Computed values

β-Si3N4(0001) with 6.0 NH2 and 6.0 NH per nm², surface N atom (bonded to 2 Si, and to Mg of the adsorbate; 1.5 Å below the adsorbate-free surface's top heavy atom) beside the adsorbed product of the step N-H* + MgCp2 → N-Mg(C5H5)* + CpH, coverage 0.67 per nm² | r2SCAN on r2SCAN+rVV10 geometries (remark: the product may have lower forms) | ground-state QTAIM charge of N: -2.29 e | N Bader charge (core-hole state, incl. hole charge): -1.69 e